First-principles data

We ran LDA on Se_P in barium indium phosphide (BaInP) [Pnma] (1 in 8) and found that its density of electronic states g(E) within roughly 0.4 eV on either side of the Fermi level is 0.282 states/eV per atom.
We ran PBEsol on neutral La_Ir in lanthanum cobalt iridium germanide (LaCoIrGe2) [I-4m2] (25-atom cell) and found that its density of electronic states g(E) within roughly 0.4 eV on either side of the Fermi level is 0.640 states/eV per atom.
We ran r2SCAN+D3(BJ)-ATM on Zn_Ag in intermetallic Ag2Cu3Al8 [Cmmm] (1 in 4) and found that its density of electronic states g(E) within roughly 0.4 eV on either side of the Fermi level is 0.244 states/eV per atom.
When strontium rhodium oxide (SrRhO4) [C2/c] is calculated with LDA, the density of electronic states g(E) within roughly 0.4 eV on either side of the Fermi level is 0.759 states/eV per atom, the spin polarization near the Fermi level is 11.63 % and the largest local magnetic moment (spin contribution) is 0.717 Bohr magnetons.
When tantalum(IV) selenide (TaSe2) [P-6m2] is calculated with rVV10, the density of electronic states g(E) within roughly 0.4 eV on either side of the Fermi level is 0.691 states/eV per atom.
We ran r²SCAN on a neutral W vacancy in WMoRh2 [Pmm2] (32-atom cell) and found that its density of electronic states g(E) within roughly 0.4 eV on either side of the Fermi level is 0.820 states/eV per atom.
We ran GFN1-xTB (tight binding) on a neutral S vacancy (site 1 of 5) in Mo3ReS5Se3 [Cm] (24-atom cell) (remark: doubtful: it relaxed to a cell whose proportions differ from the given one's by over 8%) and found that its density of electronic states g(E) within roughly 0.4 eV on either side of the Fermi level is 0.408 states/eV per atom.
When intermetallic MgSc2In [Pmmm] is calculated with r²SCAN, the density of electronic states g(E) within roughly 0.4 eV on either side of the Fermi level is 0.827 states/eV per atom.
We ran r2SCAN+rVV10 on calcium tungsten nitride (Ca3WN3) [P63/m] and found that its density of electronic states g(E) within roughly 0.4 eV on either side of the Fermi level is 0.352 states/eV per atom.
We ran rVV10 on 1T-TiS2 [P-3m1] and found that its density of electronic states g(E) within roughly 0.4 eV on either side of the Fermi level is 0.252 states/eV per atom.
We ran r²SCAN on vanadium at the Zr position (8-fold site) in intermetallic Zr5Ga3 [P63/mcm] (1 in 20) and found that its density of electronic states g(E) within roughly 0.4 eV on either side of the Fermi level is 0.900 states/eV per atom.
We ran r²SCAN on I_Te (5-fold site) in Sc4SeTe4 [C2/m] (1 in 12) and found that its density of electronic states g(E) within roughly 0.4 eV on either side of the Fermi level is 0.475 states/eV per atom.
When Ta_Nb in A15 Nb3Si (1 in 24) is calculated with SG4, the density of electronic states g(E) within roughly 0.4 eV on either side of the Fermi level is 1.057 states/eV per atom.
When neutral In_i in As2In5Sb3 [C2/m] (30-atom cell) is calculated with PBEsol, the density of electronic states g(E) within roughly 0.4 eV on either side of the Fermi level is 0.467 states/eV per atom.
We ran r²SCAN on intermetallic TaNb14Sn [P4/mmm] and found that its density of electronic states g(E) within roughly 0.4 eV on either side of the Fermi level is 1.092 states/eV per atom.
When Hf_Ti in intermetallic TiIr2In [I4/mmm] (12.5% Hf) is calculated with r²SCAN, the density of electronic states g(E) within roughly 0.4 eV on either side of the Fermi level is 0.274 states/eV per atom.
When intermetallic La2Au4InGa3 [P-4m2] is calculated with r²SCAN, the density of electronic states g(E) within roughly 0.4 eV on either side of the Fermi level is 0.491 states/eV per atom.
When Zn substituting for Pt in Pt3Cu4 [R3] (16.7% Zn) is calculated with SCAN+rVV10, the density of electronic states g(E) within roughly 0.4 eV on either side of the Fermi level is 0.432 states/eV per atom.
When magnesium iridium oxide (MgIrO4) [P21/c] is calculated with r²SCAN, the density of electronic states g(E) within roughly 0.4 eV on either side of the Fermi level is 0.640 states/eV per atom.
When intermetallic ScIn [P4/mmm] is calculated with r2SCAN+rVV10, the density of electronic states g(E) within roughly 0.4 eV on either side of the Fermi level is 0.794 states/eV per atom.
When Sc3Fe2RuSi3 [Amm2] is calculated with r2SCAN+SOC, the density of electronic states g(E) within roughly 0.4 eV on either side of the Fermi level is 0.585 states/eV per atom, the largest local magnetic moment (spin contribution) is 1.178 Bohr magnetons and the magnitude of the largest atomic orbital magnetic moment is 0.030 Bohr magnetons.
We ran r2SCAN-L on neutral Vac_Ti (14-fold site) in intermetallic ScTi4Rh5 [P4/mmm] (40-atom cell) and found that its density of electronic states g(E) within roughly 0.4 eV on either side of the Fermi level is 0.987 states/eV per atom.
We ran HSE06 on ruthenium nickel indium silicide (RuNi3InSi7) [Amm2] (middle pair) and found that its density of electronic states g(E) within roughly 0.4 eV on either side of the Fermi level is 0.209 states/eV per atom.
We ran HSE03 on Gd_Y in lanthanum yttrium phosphide (LaYP2) [P4/mmm] (1 in 8) and found that its density of electronic states g(E) within roughly 0.4 eV on either side of the Fermi level is 0.070 states/eV per atom, its spin polarization near the Fermi level is 3.02 %, its net magnetic moment of the simulation cell (spin only) is 7.002 Bohr magnetons and its largest local magnetic moment (spin contribution) is 7.069 Bohr magnetons.
We ran PBEsol on Zr_Ti in intermetallic TiCoAl [I4mm] (1 in 9) and found that its density of electronic states g(E) within roughly 0.4 eV on either side of the Fermi level is 0.937 states/eV per atom.
We ran r2SCAN+SOC on Ta5NbN3 [R3] and found that its density of electronic states g(E) within roughly 0.4 eV on either side of the Fermi level is 0.409 states/eV per atom.
When a neutral In-on-Zn antisite (site 2 of 2) in MgRh4Zn2In [P4/mmm] (32-atom cell) is calculated with r²SCAN, the density of electronic states g(E) within roughly 0.4 eV on either side of the Fermi level is 0.434 states/eV per atom.
When neutral Va_Te (site 3 of 4) in molybdenum vanadium telluride (Mo3VTe8) [Pmm2] (24-atom cell) is calculated with r2SCAN+rVV10 (remark: doubtful), the density of electronic states g(E) within roughly 0.4 eV on either side of the Fermi level is 0.313 states/eV per atom, the spin polarization near the Fermi level is -2.74 %, the net magnetic moment of the simulation cell (spin only) is 1.136 Bohr magnetons and the largest local magnetic moment (spin contribution) is 1.678 Bohr magnetons.
When titanium niobium gallium boride (Ti2Nb6GaB7) [Fmm2] (middle pair) is calculated with r2SCAN+rVV10, the density of electronic states g(E) within roughly 0.4 eV on either side of the Fermi level is 0.289 states/eV per atom and the pair interaction energy (negative = attractive) is -0.260 eV.
We ran HISS on Ir_Rh (11-fold site) in niobium rhodium silicide (NbRh5Si) [P4/mmm] (1 in 20) and found that its density of electronic states g(E) within roughly 0.4 eV on either side of the Fermi level is 0.465 states/eV per atom.
When In_Sn in S2Se2SnW [P-6m2] (1 in 4) is calculated with LDA, the density of electronic states g(E) within roughly 0.4 eV on either side of the Fermi level is 0.299 states/eV per atom.
We ran PBEsol on a neutral Hf interstitial in CuHf2Bi3 [P-4m2] (24-atom cell) and found that its density of electronic states g(E) within roughly 0.4 eV on either side of the Fermi level is 0.594 states/eV per atom.